First-principles data

At the HSE06-D3(BJ)//r2SCAN+rVV10 level, the etch step (*O)HfF3 + HF(g) → *OH + HfF4(g) (HF breaking the last Hf-O back bond; once the site has reacted with 2 HF; Hf in place of the reacting Si atom; the site also has a dative bond to *OH) on (101) surface of α-cristobalite SiO2 with a single-silanol density of 4.9 nm⁻² (1.63 nm² surface cell) (remark: r2SCAN+rVV10 missed its lab check on barriers; the reference surface relaxed to a lower form) shows an activation barrier (from the adsorbed state) of 0.67 eV, a transition-state energy (relative to the separated reactants) of -0.03 eV, a reverse barrier (from the adsorbed products) of 0.55 eV and an overall barrier (largest rise from any state to a later one, desorption included) of 1.67 eV.
At the r2SCAN+rVV10 level, the etch step F2(g) → F (on a further Si and a further Si) + F (on the site's own Si), with the surface's Si-Si parted (the first reaction of F2 near the Si-Si dimer bond of (*Ge)2(*SiH)SiH; Ge in place of two of the site's Si neighbours) on H-terminated Si(100)-(2×1), one H per dimer atom (1.18 nm² surface cell) (remark: this method missed its lab check on barriers; another bond may react more easily; no saddle was found) shows an activation barrier (from the start of the path) of 0.00 eV.